Calculated properties

Crystal	Case	Theory	Work function [eV]
hafnium silicon telluride (HfSiTe)	ultrathin sheet, +2% biaxial strain in its plane	BLYP	4.54